Compound	Space group	Method	Result
Na2Mn2C12O12·2H2O	P2_1/c	DFT-HSE06	theoretical least direct gap 3.86 eV
InVO4	I41/amd	DFT-HSE06	theoretical band gap 4.16 eV